Simulation summary

According to r²SCAN+rVV10, a surface Ge atom (bonded to Cl, 2 Ge and Si; 2.0 Å below the surface's top heavy atom) of Cl/Si₀.₅Ge₀.₅(100)-(2×1) with two Cl per dimer, one on each atom (remark: one random arrangement of the alloy) has a bond length Ge-Cl of 2.16 Å, a shortest bond length Ge-Ge of 2.44 Å, a longest bond length Ge-Ge of 2.45 Å and a bond length Ge-Si of 2.47 Å.